crystal & symmetry & system & method & remark & result \\
\hline
aqueous species CrO$_3$Cl⁻ & - & tetrahedral geometry, singlet state & ωB97M-V/SMD//B3LYP-D4 with no outer waters & - & HOMO energy -10.679 eV; LUMO energy (may be a diffuse state) -0.595 eV; continuum solvation energy -223.1 kJ/mol; dipole moment (about the center of mass) 1.75 D \\
layered hexagonal (held flat) GaN with Gd on 25% of the cation sites & - & stress-free, one quasi-random Ga36Gd12N48 cell & HSE06 on r2SCAN+rVV10 geometries & not checked against measurements & energy relative to the wurtzite phase 338.2 meV per formula unit \\
first saddle point along the reaction coordinate for Si–O cleavage by HF$_2$⁻ in water (SiO$_2$ modeled as a Si(OH)$_3$-OSi(OH)$_3$ cluster) & - & 3 further explicit waters, etchant at 1 mol/L, associative path; at this point: Si-F forms and H transfer & ωB97M-V/SMD//B3LYP-D4 & - & Si-O Wiberg bond order (bond to the leaving group) 0.70; intrinsic atomic orbital charge on the central Si 1.92 e; intrinsic atomic orbital charge on the leaving O -1.02 e; Si-F Wiberg bond order (forming bond) 0.22 \\
B2* → 2 B* on Si-terminated PtSi(011) (b < a < c setting) & - & - & harmonic transition-state theory on rev-vdW-DF2 & this method missed its lab check on barriers; the saddle has no imaginary mode on a rigid slab; the barrier may be too low, as DFT didn't follow the whole path & log10 of the forward rate constant in s⁻¹ (200 °C) -1.1; log10 of the forward rate constant in s⁻¹ (300 °C) 1.3; log10 of the forward rate constant in s⁻¹ (400 °C) 3.0; log10 of the backward rate constant in s⁻¹ (300 °C, per site at unit coverages) 7.0 \\
Si dangling bond backed by two Si and one Ge near the interface of the HfO$_2$/SiO$_2$ stack on Si$_{0.75}$Ge$_{0.25}$(001) strained to Si & - & 0.4 Å into the Si0.75Ge0.25 from interface 1, the upper (001) face of Si0.75Ge0.25 against SiO2, total charge 0, reaction: Si-H → bare Si + H on a nearby anion & HSE06 hybrid DFT & one path at one site in one model; this method missed its lab check & forward barrier 2.62 eV; reverse barrier 0.44 eV; reaction energy (final less initial state) 2.18 eV \\
a-InGaZnO (In:Ga:Zn = 1:3:2) & - & O atom (bonded to 2 In and 1 Ga; 3.53 Å from the defect) at interstitial H (charge +1; as a hydroxyl; nearest metals Zn at 2.4 Å, Ga at 2.4 Å, In at 2.7 Å, Zn at 3.1 Å and In at 3.1 Å) & LAK on r2SCAN geometries & such values missed their lab check; a learned potential made the glass & quadrupole coupling C_Q of ¹⁷O 4.76 MHz \\
the aqueous equilibrium [Cr(NH3)(H2O)5]³⁺ + NH3 ⇌ [Cr(NH3)2(H2O)4]³⁺ + H2O & - & - & PBE0-D3(BJ)/SMD//B3LYP-D4 with 12 explicit outer waters & the same calculation in ωB97M-V/SMD missed its lab check; the method's mean absolute error on like measurements is 2.2 log units & log10 of the binding constant at 25 °C 4.5 \\
bare (110) face of tungsten & - & reaction Mo(PhEt)2 → C16H19Mo* + H* (by C-H scission; Mo(PhEt)2 = bis(ethylbenzene)molybdenum) at a full inhibitor layer of bis(dimethylamino)dimethylsilane (bound by SiMe2(NMe2)2 → SiC4H12N* + C2H6N*; 1.3 per nm²), less one molecule per cell,, 1.48 nm² of surface per supercell & optB88-vdW//r2SCAN+rVV10 & not checked against measurements; a structure isn't fully relaxed & transition-state energy (relative to the separated reactants) -1.73 eV; shift of the transition-state energy by the inhibitor (inhibited less uninhibited surface, each at its best site) 1.16 eV; reaction energy (from the separated reactants to the adsorbed products) -2.75 eV \\
carbon solute at the Σ5 (310)[001] coincidence-site-lattice symmetric tilt boundary in bcc molybdenum & - & 1 solute atom per 0.78 nm² & r2SCAN meta-GGA & not checked against measurements & free-surface segregation energy from an interstitial site in bulk Mo (negative if bound) (solute at its most stable site on either fracture surface) -2.58 eV \\
bond scission of adsorbed SiCl(CH$_3$)$_3$ that gives Si(CH$_3$)$_3$* and Cl* on ruthenium (0001) & - & - & rev-vdW-DF2 & - & Si-Cl distance in the transition state (breaking bond) 2.42 Å; magnitude of the transition state's imaginary frequency (rigid slab) 128 cm-1; net Bader charge on the adsorbate in the transition state -0.02 e; zero-point correction to the forward barrier -0.01 eV \\
SiC & P6$_3$mc, hexagonal & one Te atom replacing one Si atom at the (0001)-plane stacking fault SF(4,1), 4H polytype, Zhdanov stacking sequence running towards the silicon face, in the 0 charge state & HSE06 on r2SCAN geometries (VASP) & not checked against measurements & segregation energy (on the site nearest the fault plane, negative if bound, from the bulk's hexagonal site) -0.256 eV; segregation energy (on the lowest site near the fault, negative if bound, from the bulk's hexagonal site) -0.293 eV \\
neutral He atom interacting with a second neutral He atom in vacuum & - & for the lowest-energy unrestricted determinant found & scalar-relativistic r2SCAN & - & expectation value of S² (0.6 Å apart) 0.00; expectation value of S² (0.7 Å apart) 0.00; expectation value of S² (0.8 Å apart) 0.00; expectation value of S² (0.9 Å apart) 0.00; expectation value of S² (1 Å apart) 0.00; expectation value of S² (1.1 Å apart) 0.00 \\
bond scission of adsorbed CH$_3$CH(CH$_2$)NC(CH$_3$)O that gives CH$_3$CH(CH)NC(CH$_3$)O* and H* on cobalt (0001) & - & - & harmonic transition-state theory on RPBE//rev-vdW-DF2 & - & log10 of the forward rate constant in s⁻¹ (200 °C) 9.0; log10 of the forward rate constant in s⁻¹ (300 °C) 9.7; log10 of the forward rate constant in s⁻¹ (400 °C) 10.3; log10 of the backward rate constant in s⁻¹ (300 °C, per site at unit coverages) 7.6 \\
SiMe3Cl adsorbed on hydroxylated wurtzite ZnO(0001), with 5.6 bridging OH per nm² & - & undissociated, 0.92 molecules/nm² & HSE06-D3//r2SCAN+rVV10 & not checked against measurements; the slab has an unscreened polarization field; at best metastable, as a reacted form is lower in r2SCAN+rVV10 & adsorption energy (negative if bound) -0.68 eV \\
a-InGaZnO (In:Ga:Zn = 3:1:2) & - & O atom (bonded to 3 In and 1 Zn; 3.20 Å from the defect) at interstitial H (charge -1; as a hydroxyl; nearest metals In at 2.6 Å, In at 2.7 Å, In at 3.0 Å, In at 3.0 Å and In at 3.1 Å) & r2SCAN meta-GGA & not checked against measurements; a learned potential made the glass; the structure isn't a minimum in HSE06; it may ionize in a larger cell; metals trap two of the electrons, and in HSE06 such forms are almost never as stable as charge +1; includes a lasting rearrangement of the glass; without the cell's charged background, about 0.2 eV higher per unit of positive charge; with the core hole its sign may differ & initial-state O 1s binding-energy shift (relative to its element's mean in the defect-free film) 0.42 eV; initial-state O 1s binding-energy shift (relative to the same atom without the defect) -0.19 eV \\
polar o-HfO$_2$ co-doped on the cation sublattice with Y (3.12%) and Nb (3.12%) & - & zero stress, single Hf$_{30}$YNbO$_{64}$ SQS cell, homogeneous polarization switching with polar and spacer layers interchanged & DFT-LDA & not checked against measurements; another path to the same state is lower & switching barrier 129.5 meV per formula unit \\